Simulation summary

compound & symmetry & case & functional & remark & isotropic ⁹¹Zr hyperfine coupling a [MHz] \\
\hline
monoclinic zirconium(IV) oxide & P2$_1$/c & nearest-neighbor $\mathrm{N_{O}}$–$\mathrm{Sc_{Zr}}$ pair, charge +1, spin 1/2, on the O site with 3 Zr at a mean 2.09 Å, about C1 symmetry, nucleus: Zr with 7 O at 2.04 to 2.29 Å, 3.11 Å from the atom with the most spin & DD-PBE0 on HSE06 geometries & the isotropic part is numerically unsure by about 3 MHz; the isotropic part lacks core polarization & -18.5 \\